According to DFT (r2SCAN), amorphous W56N39Pd5 (remark: a learned potential made the glass) has a harmonic phonon specific heat at 500 K of 0.201 kJ/(kg K) and a harmonic phonon specific heat at 600 K of 0.206 kJ/(kg K).